Simulation summary

crystal  system  theory  computed band gap [eV]
TiSn2S6  two-dimensional structure, in-plane strain: +1.5%, biaxial  PBE  0.65